First-principles data

crystal  space group  case  theory  frequency below which heat is carried in 100 nm grains (50%) [cm-1]  frequency below which heat is carried in 100 nm grains (90%) [cm-1]
Sn$_2$Pd$_2$NbSc  Pmn2$_1$  at 600 K  DFT (r2SCAN)  65  113